First-principles data

LAK on r²SCAN geometries predicts that GaAlAs₂:Se (P-4m2, [Se] = 6.8×10²⁰ cm⁻³, 3.12% of As sites) (non-SOC calculation, ordered alloy host at its undoped r2SCAN lattice constants, periodic neutral impurity array) (remark: not checked against measurements) has an energy of the conduction valley at Γ relative to the band edge (undoped host) of 0.143 eV, a change on doping in the energy of the conduction valley at Γ relative to the band edge of -0.010 eV, an energy of the conduction valley at 0.94 of the way from Γ to M relative to the band edge (undoped host) of 0.248 eV and a change on doping in the energy of the conduction valley at 0.94 of the way from Γ to M relative to the band edge of 0.025 eV.